Calculated properties

[r2SCAN molecular dynamics] GaN(0001), with H on three in four of the top Ga atoms, recoil ejection of GaH from the surface, single trajectory, recoil energy 9.915 eV, whole GaH group kicked along the outward surface normal, 3 Ga–N bonds to the surface, group's Ga atom 1.55 Å below the topmost atom, 1.05 nm² cell, 0 K: maximum restoring force on GaH = 5.79 eV/Å, distance risen by the GaH when the restoring force peaks = 1.11 Å, polar ejection angle θ of GaH at the moment of escape = 5 °, lateral center-of-mass kinetic energy of GaH upon detachment from the surface = 0.00 eV, rovibrational kinetic energy of GaH as it clears the surface = 0.02 eV, kinetic energy in the slab upon escape of the GaH species = 1.12 eV